| Formula | Symmetry | System | Theory | Result |
|---|---|---|---|---|
| Ag3CaO4 | Pm-3n | - | r2SCAN | electron-phonon resistivity at 300 K 58 μΩ-cm |
| BaPtV2O8 | C2/m | - | r2SCAN | density 5.14 g/cm³; energy above the lowest-energy combination of other phases -2 meV atom⁻¹; cohesive energy of the solid 5.61 eV per atom |
| Li3NaSe4Ti | P-43m | temperature: 600, doping: 21 | r2SCAN | m*_cond (n-type, n = 10²¹ cm⁻³, T = 600 K) 3.59 mₑ; Nv*K* (n-type, n = 10²¹ cm⁻³, T = 600 K) 1.3; doping-optimised n-type power factor along the most favourable axis at 600 K for a 10 fs scattering time 27.2 μW/(cm K²); hole transport effective mass at 600 K and a carrier density of 10²¹ cm⁻³ 2.26 mₑ; complexity factor Nv*K* for p-type doping of 10²¹ carriers/cm³ at 600 K 1.8; (S²σ)_max for hole doping along the highest-PF axis (CRTA, τ = 10 fs, T = 600 K) 32.1 μW/(cm K²) |
| Cu2CrSnS4 | I-42m | - | r²SCAN+rVV10 | cell volume per atom 20 A^3/atom |
| Li2O4Te | P4122 | - | r2SCAN | formation energy from the elements -1.7 eV per atom |
| Na4HgAs2 | R-3m | - | r²SCAN+rVV10 | density 3.80 g/cm³; energy above the lowest-energy combination of other phases -25 meV atom⁻¹; cohesive energy of the solid 2.12 eV per atom |
| rock-salt MnSe | - | - | r²SCAN+rVV10 | highest magnetic moment on any atom 4.35 Bohr magnetons; μ0M 0.00 T; energy gain of the FM state over the most stable alternative spin configuration -100 meV per magnetic atom |
| Pt2Th | I4/mmm | - | r2SCAN | cell volume per atom 21 A^3/atom |
| Pt3Sc2Ti | Immm | - | PBEsol | density 11.63 g/cm³; density of states at the Fermi energy 0.49 per eV per atom |
| Cs2LiNbS4 | C2 | - | r2SCAN | density 3.13 g/cm³; energy above the lowest-energy combination of other phases 6 meV atom⁻¹; cohesive energy of the solid 4.13 eV per atom |
| CIn2Pb5Zr2 | P-3m1 | - | r²SCAN, for the best-conducting or the mean polarisation | first plasmon energy Ep (best-conducting or mean polarisation) 13.01 eV |
| IrLiS2 | P-3m1 | - | r2SCAN | net magnetization 0.0 μB/atom |
| CaH3Pt | Pm-3m | - | isotropic Eliashberg theory in PBEsol | Tc (isotropic Migdal–Eliashberg) 0.0 K |
| RaTeI | P4bm | gap: own, wavelength: 589, thickness: 500 | r²SCAN with independent particles and r²SCAN's gap, at long wavelengths | long-wavelength refractive index (IPA) 2.75; Δn(ω→0) in the IPA 0.732 |
| CaHgSn6 | Fm-3m | - | r2SCAN | net magnetization 0.0 μB/atom |
| vacancy-ordered double perovskite Cl6Cs2Te | - | - | r²SCAN+rVV10 | net magnetization 0.0 μB/atom |